Simulation summary

At the PBEsol level, Li2TaO3 [C2/m] (remark: without LO-TO splitting) shows a highest-frequency Γ mode without LO–TO splitting of 681 1/cm.